Computed values

Calculations on LiSn4S8 (P-3m1) with r²SCAN yield a formation energy of -0.58 eV per atom.
With r²SCAN, we obtain for RuTa3S6 (P6322) a formation energy of -1.14 eV per atom.
Calculations on lithium orthoantimonate (Cmmm) with r²SCAN yield a formation energy of -1.96 eV per atom.
With r²SCAN, we obtain for Li2MnNi4Ga3 (R3m) a formation energy of -0.36 eV per atom.